Relaxed structures from a DFT study of AlCl3 adsorbed on Al-terminated θ-CuAl2(001) precovered with 3.8 (Cp) per nm²

They can include metastable forms and reference structures, such as a clean host or a free molecule. Learned potentials proposed many of the starting structures, and made any amorphous part.

A slab (Al81C35Cl3Cu30H35), relaxed in rev-vdW-DF2 with the first 60 atoms held:
184
Lattice="13.5152 0 0 0 13.5152 0 0 0 30" pbc="T T F"
Al 2.275 0.068 6
Al 5.474 0.428 6
Al 13.447 2.275 6
Al 3.131 2.635 6
Al 7.681 2.771 6
Al 10.88 3.131 6
Al 5.338 4.978 6
Al 8.537 5.338 6
Al 13.087 5.474 6
Al 2.771 5.834 6
Al 10.744 7.681 6
Al 0.428 8.041 6
Al 4.978 8.177 6
Al 8.177 8.537 6
Al 2.635 10.384 6
Al 5.834 10.744 6
Al 10.384 10.88 6
Al 0.068 11.24 6
Al 8.041 13.087 6
Al 11.24 13.447 6
Cu 0 0 7.218
Cu 9.461 1.352 7.218
Cu 5.406 2.703 7.218
Cu 1.352 4.055 7.218
Cu 10.812 5.406 7.218
Cu 6.758 6.758 7.218
Cu 2.703 8.109 7.218
Cu 12.164 9.461 7.218
Cu 8.109 10.812 7.218
Cu 4.055 12.164 7.218
Al 3.987 0.924 8.435
Al 7.186 1.284 8.435
Al 11.736 1.419 8.435
Al 1.419 1.779 8.435
Al 9.393 3.627 8.435
Al 12.591 3.987 8.435
Al 3.627 4.122 8.435
Al 6.826 4.482 8.435
Al 1.284 6.33 8.435
Al 4.482 6.69 8.435
Al 9.033 6.826 8.435
Al 12.232 7.186 8.435
Al 6.69 9.033 8.435
Al 9.889 9.393 8.435
Al 0.924 9.529 8.435
Al 4.122 9.889 8.435
Al 12.096 11.736 8.435
Al 1.779 12.096 8.435
Al 6.33 12.232 8.435
Al 9.529 12.591 8.435
Cu 0 0 9.653
Cu 9.461 1.352 9.653
Cu 5.406 2.703 9.653
Cu 1.352 4.055 9.653
Cu 10.812 5.406 9.653
Cu 6.758 6.758 9.653
Cu 2.703 8.109 9.653
Cu 12.164 9.461 9.653
Cu 8.109 10.812 9.653
Cu 4.055 12.164 9.653
Al 2.274 0.136 10.841
Al 13.431 2.255 10.794
Al 3.129 2.678 10.827
Al 10.894 3.124 10.778
Al 13.081 5.479 10.765
Al 0.406 8.039 10.808
Al 4.998 8.197 10.821
Al 8.206 8.508 10.77
Al 2.616 10.385 10.772
Al 5.798 10.703 10.813
Al 10.369 10.895 10.836
Al 0.062 11.213 10.79
Al 7.667 2.821 10.906
Al 5.33 4.963 10.891
Al 2.821 5.809 10.888
Al 10.745 7.668 10.865
Al 8.012 13.087 10.925
Al 11.221 13.447 10.86
Al 5.397 0.443 11.008
Al 8.577 5.323 10.957
Cu 9.501 1.36 12.099
Cu 1.304 4.029 12.084
Cu 10.873 5.446 12.13
Cu 6.824 6.707 12.101
Cu 2.674 8.093 12.136
Cu 12.153 9.445 12.096
Cu 8.09 10.779 12.112
Cu 13.472 13.491 12.086
Cu 3.969 12.187 12.155
Cu 5.279 2.678 12.277
Al 1.05 6.33 12.92
Al 12.539 3.813 13.035
Al 11.98 11.705 13.037
Al 1.603 11.908 12.982
Al 7.202 1.271 13.101
Al 9.815 9.266 13.062
Al 9.686 3.522 13.221
Al 4.601 6.95 13.173
Al 6.917 8.903 13.23
Al 6.217 11.953 13.156
Al 1.108 1.759 13.287
Al 6.572 4.54 13.324
Al 9.504 12.591 13.285
Al 11.709 1.223 13.42
Al 9.028 6.705 13.423
Al 12.113 7.302 13.36
Al 0.757 9.325 13.372
Al 3.551 10.04 13.363
Al 3.21 3.445 13.519
Al 3.815 0.74 13.666
H 3.626 5.43 14.686
C 7.357 0.268 14.882
C 5.707 8.788 14.898
C 8.908 4.196 14.953
C 5.024 7.43 15.144
C 4.551 9.777 15.128
C 6.489 12.53 15.087
C 8.768 13.236 15.133
C 7.379 4.178 15.2
C 3.149 4.586 15.237
C 9.253 5.68 15.219
H 1.011 5.387 15.338
H 0.657 0.084 15.417
H 5.467 12.725 15.421
H 9.498 0.47 15.455
H 6.989 3.183 15.469
H 10.309 5.84 15.486
H 5.703 6.634 15.466
C 12.383 7.755 15.523
H 4.824 10.781 15.462
C 12.036 0.778 15.551
C 13.479 0.906 15.579
C 0.126 8.504 15.559
H 11.538 13.326 15.642
H 7.096 1.008 15.671
H 1.109 8.039 15.654
H 6.472 8.921 15.7
C 3.609 0.599 15.808
H 2.845 1.391 15.754
H 9.366 3.6 15.77
H 12.345 6.698 15.809
H 2.289 12.243 15.759
C 1.879 4.994 15.87
C 11.354 8.688 15.888
C 13.326 9.835 15.909
C 3.885 7.725 16.025
H 10.301 8.44 16.011
C 3.616 9.057 16.016
C 7.279 11.651 15.954
C 8.574 12.067 16
C 11.523 1.996 16.13
C 0.28 2.18 16.059
C 11.925 9.951 16.065
H 0.531 10.64 16.055
H 1.276 2.577 16.23
C 7.212 5.219 16.249
C 3.094 12.797 16.247
H 10.474 2.192 16.337
H 4.998 3.775 16.253
C 8.271 6.068 16.251
H 11.393 10.87 16.303
C 12.582 2.862 16.37
C 3.978 4.125 16.36
H 2.796 9.543 16.549
H 6.879 10.782 16.475
H 3.329 6.968 16.577
H 9.369 11.575 16.563
C 4.651 0.915 16.804
H 5.216 1.841 16.835
H 12.507 3.878 16.756
H 6.34 5.31 16.897
H 8.362 6.95 16.891
C 1.956 4.758 17.216
C 3.803 12.376 17.34
C 3.252 4.196 17.519
C 4.763 13.397 17.692
H 1.166 4.937 17.945
H 3.676 11.429 17.864
H 3.585 3.87 18.504
H 5.466 13.338 18.522
Cl 0.533 7.659 19.66
Al 0.468 7.664 21.744
Cl 12.277 8.343 22.719
Cl 2.105 6.991 22.834

A slab (Al80C35Cu30H35), relaxed in rev-vdW-DF2 with the first 60 atoms held:
180
Lattice="13.5152 0 0 0 13.5152 0 0 0 27.5" pbc="T T F"
Al 2.275 0.068 6
Al 5.474 0.428 6
Al 13.447 2.275 6
Al 3.131 2.635 6
Al 7.681 2.771 6
Al 10.88 3.131 6
Al 5.338 4.978 6
Al 8.537 5.338 6
Al 13.087 5.474 6
Al 2.771 5.834 6
Al 10.744 7.681 6
Al 0.428 8.041 6
Al 4.978 8.177 6
Al 8.177 8.537 6
Al 2.635 10.384 6
Al 5.834 10.744 6
Al 10.384 10.88 6
Al 0.068 11.24 6
Al 8.041 13.087 6
Al 11.24 13.447 6
Cu 0 0 7.218
Cu 9.461 1.352 7.218
Cu 5.406 2.703 7.218
Cu 1.352 4.055 7.218
Cu 10.812 5.406 7.218
Cu 6.758 6.758 7.218
Cu 2.703 8.109 7.218
Cu 12.164 9.461 7.218
Cu 8.109 10.812 7.218
Cu 4.055 12.164 7.218
Al 3.987 0.924 8.435
Al 7.186 1.284 8.435
Al 11.736 1.419 8.435
Al 1.419 1.779 8.435
Al 9.393 3.627 8.435
Al 12.591 3.987 8.435
Al 3.627 4.122 8.435
Al 6.826 4.482 8.435
Al 1.284 6.33 8.435
Al 4.482 6.69 8.435
Al 9.033 6.826 8.435
Al 12.232 7.186 8.435
Al 6.69 9.033 8.435
Al 9.889 9.393 8.435
Al 0.924 9.529 8.435
Al 4.122 9.889 8.435
Al 12.096 11.736 8.435
Al 1.779 12.096 8.435
Al 6.33 12.232 8.435
Al 9.529 12.591 8.435
Cu 0 0 9.653
Cu 9.461 1.352 9.653
Cu 5.406 2.703 9.653
Cu 1.352 4.055 9.653
Cu 10.812 5.406 9.653
Cu 6.758 6.758 9.653
Cu 2.703 8.109 9.653
Cu 12.164 9.461 9.653
Cu 8.109 10.812 9.653
Cu 4.055 12.164 9.653
Al 5.479 0.404 10.793
Al 13.459 2.248 10.815
Al 3.079 2.546 10.83
Al 7.676 2.832 10.775
Al 10.911 3.107 10.793
Al 13.089 5.47 10.791
Al 10.702 7.69 10.818
Al 0.442 7.986 10.816
Al 8.172 8.567 10.811
Al 2.642 10.398 10.797
Al 0.084 11.228 10.79
Al 8.028 13.085 10.792
Al 5.357 4.98 10.884
Al 8.545 5.393 10.886
Al 2.751 5.812 10.927
Al 5.041 8.261 10.854
Al 10.403 10.856 10.905
Al 11.208 13.407 10.881
Al 2.221 0.026 10.966
Al 5.892 10.782 10.978
Cu 9.427 1.362 12.051
Cu 5.345 2.708 12.111
Cu 1.324 4.067 12.142
Cu 10.76 5.41 12.111
Cu 6.856 6.78 12.114
Cu 2.749 8.081 12.133
Cu 12.199 9.399 12.075
Cu 4.057 12.162 12.086
Cu 8.203 10.864 12.241
Cu 13.417 13.451 12.222
Al 7.062 1.246 13.015
Al 9.281 3.605 13.004
Al 12.5 3.924 13.002
Al 4.538 6.618 12.98
Al 12.318 7.086 13.017
Al 1.049 9.618 12.978
Al 4.039 0.859 13.188
Al 3.515 3.905 13.198
Al 6.801 4.454 13.229
Al 4.066 9.922 13.177
Al 11.555 1.383 13.279
Al 10.049 9.311 13.274
Al 0.807 1.947 13.411
Al 1.361 6.35 13.427
Al 7.327 8.819 13.419
Al 12.544 11.419 13.389
Al 1.831 12.154 13.402
Al 6.27 12.171 13.42
Al 9.02 12.935 13.438
Al 9.144 6.693 13.582
C 4.628 5.592 14.782
C 2.999 0.778 14.957
C 5.066 9.998 14.957
C 6.019 5.097 15.098
C 1.782 1.711 15.191
C 3.74 4.417 15.172
H 8.67 5.01 15.202
H 0.607 7.549 15.195
C 6.268 9.042 15.169
C 5.703 11.385 15.235
C 2.384 12.897 15.235
H 11.338 5.124 15.323
H 6.757 5.868 15.326
H 9.642 10.737 15.329
C 10.94 0.769 15.435
H 4.343 6.469 15.41
C 10.643 10.307 15.39
C 11.916 11.052 15.389
H 2.028 2.732 15.506
H 2.719 4.652 15.491
C 1.318 6.761 15.499
H 5.984 8.024 15.478
C 9.692 13.497 15.466
H 11.945 0.359 15.552
C 9.222 5.894 15.574
H 3.101 12.146 15.6
H 5.001 12.137 15.626
H 3.763 0.989 15.74
C 10.613 2.09 15.8
H 4.314 9.787 15.753
H 11.939 12.071 15.782
C 8.664 0.915 15.861
H 11.319 2.91 15.916
H 13.401 5.043 15.935
C 10.894 9.019 15.865
C 12.891 10.11 15.917
H 9.696 12.495 15.901
H 7.62 0.654 16.033
C 9.219 2.185 16.013
C 4.546 3.582 16.044
C 5.854 3.977 16.013
C 10.608 5.602 15.975
H 10.142 8.25 16.025
C 0.93 0.969 16.148
H 2.979 8.165 16.135
C 7.152 9.769 16.114
H 0.426 10.337 16.097
C 6.839 11.088 16.137
C 12.277 8.896 16.169
C 1.27 13.172 16.171
H 8.7 3.094 16.307
C 0.734 5.644 16.259
C 2.394 7.271 16.352
H 4.154 2.752 16.631
H 6.666 3.504 16.565
H 12.742 8.005 16.583
H 7.98 9.3 16.648
H 0.121 1.431 16.718
H 7.367 11.846 16.72
C 8.628 6.516 16.769
H 0.785 12.411 16.783
H 7.59 6.826 16.876
C 10.815 6.04 17.258
C 1.463 5.467 17.411
C 2.481 6.487 17.477
H 11.755 5.991 17.808
C 9.584 6.604 17.752
H 1.311 4.681 18.151
H 3.2 6.605 18.288
H 9.444 7.039 18.741
